Simulation summary

MgCoCuO3 (Pmn2_1) was studied in r²SCAN, where its crystal density equals 5.611 g/cm³, its mean distance to the closest neighbouring atom equals 1.993 angstrom, its a equals 4.131 angstrom, its unit-cell parameter b equals 3.054 angstrom, its c-axis lattice parameter equals 9.137 angstrom and its avg. distance from Cu to its 4 NNs equals 2.029 angstrom.
Within LDA, substitutional arsenic on the sulfur site (site 2 of 6) in AgP2BiS6 (P-1) (1 in 24) (remark: doubtful: it includes the strain energy of another functional's geometry) is found to have an energy of substitution of 1.65 eV.
The (11-20) surface of TiTa2WN4 (P3m1) (7.2 Å film) was studied in r²SCAN, where its workfunction equals 4.48 eV.
Within PET-OMat-S (machine-learned potential), Ta2MoCrN4 (P-6m2) is found to have a softest optical mode frequency at q = 0 (negative if unstable) of 85.65 cm^-1.
Within r²SCAN, LaPdAuAg(11-20) (R3m) (9.2 Å film) is found to have a workfunction of 3.84 eV.
Within r²SCAN, ZrBi (P213) is found to have a N(E) within ~0.4 eV of E_F of 0.465 states/eV per atom.
Within BEEF-vdW, Cu5Al2(10-11) (R-3m) (11.5 Å film) (remark: doubtful: it includes the strain energy of another functional's geometry) is found to have a surface energy per unit area of 1.23 J/m².
The (110) surface of MoMnIrSi (F-43m) (8.4 Å film) was studied in r²SCAN+rVV10 (remark: doubtful: it includes the strain energy of another functional's geometry), where its surface energy per unit area equals 2.63 J/m².
Within r²SCAN, Y3C2(11-20) (R-3m) (3.6 Å film) is found to have a workfunction of 2.02 eV.
Within HSE, Mn2Pd3Au6 (C2/m) is found to have a net spin moment of 0.84 Bohr magnetons per atom.
HoAu2(001) (I4/mmm) (9.0 Å film) was studied in PBEsol+SOC, where its highest spin magnetic moment among all atomic sites equals 3.389 Bohr magnetons and its magnitude of the largest atomic orbital magnetic moment equals 3.699 Bohr magnetons.
Zr3Mo2 (I4/mmm) was studied in PET-MAD-S 1.6 (machine-learned potential), where its mean atomic volume equals 19.9 Å³/atom.